With r2SCAN, we obtain for Sn3GaTi5 (P6_3/mcm, no. 193) a density of 6.79 g/cm³, a ΔE vs. competing phases of -62 meV atom⁻¹, a cohesive energy per atom of 4.47 eV per atom and a DOS(E_F) of 0.71 per eV per atom.